Task: estimate the WC result for a sheet of ZrS2 (+1.5% uniaxial strain along a shortest lattice vector, other dimensions held).
Answer: lowest ω_opt(Γ) (< 0 if imaginary) 150.7 cm-1

Task: estimate the PBEsol result for NaTaN2 (R-3m).
Answer: lowest ω_opt(Γ) (< 0 if imaginary) 62.69 cm-1, average ε∞ 8.992 and long-wavelength index of refraction (isotropic average) 2.999

Task: estimate the PET-MAD-S 1.6 (machine-learned potential) result for hexagonal TaPbS2 (No. 194).
Answer: lowest ω_opt(Γ) (< 0 if imaginary) 11.41 cm-1

Task: estimate the MACE-MPA-0 (machine-learned potential) result for rhombohedral Y2InGaO6 (No. 146).
Answer: lowest ω_opt(Γ) (< 0 if imaginary) 131.3 cm-1

Q: What does PET-OMat-S (machine-learned potential) give for trigonal Ag2Sn3 (No. 164) (remark: doubtful: it relaxed to a cell whose proportions differ from the given one's by over 8%)?
A: The lowest ω_opt(Γ) (< 0 if imaginary) is 42.77 cm-1.

Task: estimate the r²SCAN+D3(BJ)-ATM result for 1T-HfS2.
Answer: lowest ω_opt(Γ) (< 0 if imaginary) 157.4 cm-1

Q: What does PBE give for wurtzite GaP?
A: The lowest ω_opt(Γ) (< 0 if imaginary) is 77.25 cm-1.

Task: estimate the PBEsol result for rhombohedral PbZnTe2 (No. 166).
Answer: lowest ω_opt(Γ) (< 0 if imaginary) 44.32 cm-1

Task: estimate the PBEsol result for Na3As (P63/mmc).
Answer: lowest ω_opt(Γ) (< 0 if imaginary) 59.93 cm-1

Q: What does LDA give for hexagonal Ni3Sb (No. 194) (+1.5% equibiaxial strain in (0001))?
A: The lowest ω_opt(Γ) (< 0 if imaginary) is 94.81 cm-1.

Task: estimate the non-SCC DFTB (tight binding) result for SiO2 (I41/amd).
Answer: lowest ω_opt(Γ) (< 0 if imaginary) 389.7 cm-1

Task: estimate the PBE result for cubic Ti3Sn (No. 221) (uniaxial [001] strain of +1.5%).
Answer: lowest ω_opt(Γ) (< 0 if imaginary) 148.5 cm-1